r²SCAN run on Y3Rh2In3 (P-62m) finished: energy width ΔE of the hyperbolic window = 0.00 eV, mean interband ε″ (800–2500 nm) = 49
r²SCAN run on hexagonal Sc4GaC2Sb (P-6m2) finished: rigidity modulus = 66.9 GPa, Young's modulus E = 164 GPa, ν = 0.23, volumetric mass density = 4.66 g/cm³, bulk modulus (K) = 101 GPa, universal elastic anisotropy (A_U) = 0.08